cubic diamond (carbon), Ir on a lattice site (Ir_C), charge 0, spin 1/2, about C3v symmetry, nucleus: C with 3 C at 1.49 to 1.52 Å and 1 Ir at 1.84 Å, 1.84 Å from the atom with the most spin, mean of 3 alike / DD-PBE0 on HSE06 geometries / isotropic HFCC for ¹³C: -0.92 MHz / ¹³C anisotropic hyperfine parameter b (A∥ = a + 2b): 3.21 MHz / spin density integrated over the atom's Voronoi cell: 0.036 electrons
3C-silicon carbide, C–N complex (C_Si–N_C), 3C polytype, charge 0, spin 1/2, about C3v symmetry, nucleus: C with 4 Si at 1.88 to 1.89 Å, 5.12 Å from the atom with the most spin / PBEsol on HSE06 geometries / isotropic HFCC for ¹³C: 15.5 MHz / ¹³C anisotropic hyperfine parameter b (A∥ = a + 2b): 0.13 MHz / spin density integrated over the atom's Voronoi cell: 0.004 electrons